amorphous InGaZnO4 of low density (5.53 g/cm³), O atom (bonded to 2 In and 1 Zn; 3.68 Å from the defect) at an O vacancy (charge 0; the missing O was bonded to 2 In and 1 Zn; nearest metals In at 1.6 Å, In at 1.9 Å, Zn at 3.4 Å, Zn at 3.4 Å and Zn at 3.5 Å) by LAK on r2SCAN geometries (remark: such values missed their lab check; a learned potential made the glass) -> ¹⁷O quadrupolar coupling constant C_Q 5.09 MHz